First-principles data

compound & space group & theory & result & measured \\
\hline
B₆N₅P & R32, rhombohedral & GFN1-xTB (tight binding) & elastic constant C13 6.24 GPa; elastic constant C33 19.56 GPa; elastic constant C44 3.88 GPa & - \\
NaGe₂ & P-3m1, trigonal & PBE & elastic constant C13 14.34 GPa; elastic constant C33 32.24 GPa; elastic constant C44 7.98 GPa; Poisson's ratio (Hill average) 0.287; longitudinal speed of sound in a polycrystal 3.654 km/s; transverse speed of sound in a polycrystal 1.997 km/s & - \\
ordered Nb₀.₅Ta₀.₅Ge & P4/mmm, tetragonal & LDA & elastic constant C13 46.43 GPa; elastic constant C33 401.9 GPa; elastic constant C44 27.98 GPa; Poisson's ratio (Hill average) 0.327; longitudinal speed of sound in a polycrystal 5.022 km/s; transverse speed of sound in a polycrystal 2.549 km/s & - \\
Au₂ScGaSe₄ & P-3m1, trigonal & r²SCAN+D3(BJ) & elastic constant C13 47.53 GPa; elastic constant C33 256.7 GPa; elastic constant C44 3.28 GPa; Poisson's ratio (Hill average) 0.389; longitudinal speed of sound in a polycrystal 3.444 km/s; transverse speed of sound in a polycrystal 1.467 km/s & - \\
Zn3S2Te & P3m1 & r²SCAN & elastic constant C13 37.06 GPa; elastic constant C33 126.0 GPa; elastic constant C44 26.19 GPa; Poisson's ratio (Hill average) 0.294; longitudinal speed of sound in a polycrystal 4.710 km/s; transverse speed of sound in a polycrystal 2.543 km/s & - \\
MoSi2-type Zr₂Pd & - & PBEsol & elastic constant C13 111.0 GPa; elastic constant C33 162.2 GPa; elastic constant C44 67.10 GPa; Poisson's ratio (Hill average) 0.329; longitudinal speed of sound in a polycrystal 4.987 km/s; transverse speed of sound in a polycrystal 2.516 km/s & - \\
hcp Ag & P6₃/mmc, hexagonal & BLYP & elastic constant C13 54.63 GPa; elastic constant C33 126.9 GPa; elastic constant C44 19.66 GPa; Poisson's ratio (Hill average) 0.377; longitudinal speed of sound in a polycrystal 3.374 km/s; transverse speed of sound in a polycrystal 1.498 km/s & Ag (Fm-3m): Poisson's ratio 0.38 (bulk), longitudinal speed of sound 3.71 km/s, transverse speed of sound 1.61 km/s (isotropic) \\
ordered KCaAs₀.₅P₀.₅ & P4mm, tetragonal & LDA & elastic constant C13 19.98 GPa; elastic constant C33 44.03 GPa; elastic constant C44 6.14 GPa; Poisson's ratio (Hill average) 0.307; longitudinal speed of sound in a polycrystal 4.169 km/s; transverse speed of sound in a polycrystal 2.201 km/s & - \\
LiSbS₂ & R-3m, rhombohedral & PBEsol & elastic constant C13 26.83 GPa; elastic constant C33 71.56 GPa; elastic constant C44 25.84 GPa; Poisson's ratio (Hill average) 0.247; longitudinal speed of sound in a polycrystal 4.702 km/s; transverse speed of sound in a polycrystal 2.725 km/s & - \\
AuInO2 & R-3m & PBEsol & elastic constant C13 114.6 GPa; elastic constant C33 339.9 GPa; elastic constant C44 16.45 GPa; Poisson's ratio (Hill average) 0.384; longitudinal speed of sound in a polycrystal 4.316 km/s; transverse speed of sound in a polycrystal 1.873 km/s & - \\
Al₃PAs₂ & P3m1, trigonal & WC & elastic constant C13 41.17 GPa; elastic constant C33 149.3 GPa; elastic constant C44 36.45 GPa; Poisson's ratio (Hill average) 0.272; Vickers hardness (empirical estimate) 6.258 GPa; longitudinal speed of sound in a polycrystal 6.356 km/s & - \\
Al2SeS & P-6m2 & PBE+D4 & elastic constant C13 10.26 GPa; elastic constant C33 38.05 GPa; elastic constant C44 9.63 GPa & - \\
δ-WN & - & r²SCAN & elastic constant C13 300.0 GPa; elastic constant C33 759.4 GPa; elastic constant C44 137.4 GPa; Poisson's ratio (Hill average) 0.304; longitudinal speed of sound in a polycrystal 6.417 km/s; transverse speed of sound in a polycrystal 3.406 km/s & - \\
TiS2 & P-3m1 & PBE+D3(BJ) & elastic constant C13 11.60 GPa; elastic constant C33 58.24 GPa; elastic constant C44 20.70 GPa; Poisson's ratio (Hill average) 0.192 & - \\
WRu₂Co & P4/mmm, tetragonal & PBE & elastic constant C13 240.2 GPa; elastic constant C33 432.4 GPa; elastic constant C44 214.2 GPa; Poisson's ratio (Hill average) 0.272; longitudinal speed of sound in a polycrystal 6.123 km/s; transverse speed of sound in a polycrystal 3.429 km/s & - \\
ordered Mg₀.₅Zn₀.₅SnO₃ & R3, rhombohedral & PBEsol & elastic constant C13 89.66 GPa; elastic constant C33 219.1 GPa; elastic constant C44 49.40 GPa; Poisson's ratio (Hill average) 0.321; longitudinal speed of sound in a polycrystal 6.240 km/s; transverse speed of sound in a polycrystal 3.207 km/s & - \\
ordered Hg₀.₅Zn₀.₅S & P6₃mc, hexagonal & PBEsol & elastic constant C13 48.74 GPa; elastic constant C33 123.7 GPa; elastic constant C44 20.77 GPa; Poisson's ratio (Hill average) 0.347; longitudinal speed of sound in a polycrystal 3.966 km/s; transverse speed of sound in a polycrystal 1.917 km/s & - \\
ordered Hf₀.₅Ti₀.₅N & P4/mmm, tetragonal & PBE & elastic constant C13 119.4 GPa; elastic constant C33 571.3 GPa; elastic constant C44 139.3 GPa; Poisson's ratio (Hill average) 0.238; longitudinal speed of sound in a polycrystal 7.071 km/s; transverse speed of sound in a polycrystal 4.147 km/s & - \\
Sc₂PbSnO₆ & R3, rhombohedral & PBEsol & elastic constant C13 94.87 GPa; elastic constant C33 196.6 GPa; elastic constant C44 55.99 GPa; Poisson's ratio (Hill average) 0.322; longitudinal speed of sound in a polycrystal 5.878 km/s; transverse speed of sound in a polycrystal 3.013 km/s & - \\
LiBiO₃ & R3c, rhombohedral & PBEsol & elastic constant C13 62.54 GPa; elastic constant C33 172.9 GPa; elastic constant C44 79.95 GPa; Poisson's ratio (Hill average) 0.221; longitudinal speed of sound in a polycrystal 4.965 km/s; transverse speed of sound in a polycrystal 2.971 km/s & - \\
PbSi4C5 & I-4 & PBEsol & elastic constant C13 123.5 GPa; elastic constant C33 337.4 GPa; elastic constant C44 196.2 GPa; Poisson's ratio (Hill average) 0.189; longitudinal speed of sound in a polycrystal 8.520 km/s; transverse speed of sound in a polycrystal 5.275 km/s & - \\
AgCu3O2 & R-3m & AM05 & elastic constant C13 88.89 GPa; elastic constant C33 130.8 GPa; elastic constant C44 2.73 GPa; Poisson's ratio (Hill average) 0.457; longitudinal speed of sound in a polycrystal 3.958 km/s; transverse speed of sound in a polycrystal 1.118 km/s & - \\
GeSnSSe & R3m & optB88-vdW & elastic constant C13 25.01 GPa; elastic constant C33 36.20 GPa; elastic constant C44 25.71 GPa; Poisson's ratio (Hill average) 0.259; longitudinal speed of sound in a polycrystal 3.610 km/s; transverse speed of sound in a polycrystal 2.059 km/s & - \\
ordered LiTa₀.₅Nb₀.₅O₃ & R-3, rhombohedral & PBE & elastic constant C13 97.88 GPa; elastic constant C33 275.6 GPa; elastic constant C44 110.9 GPa; Poisson's ratio (Hill average) 0.220; longitudinal speed of sound in a polycrystal 6.841 km/s; transverse speed of sound in a polycrystal 4.097 km/s & - \\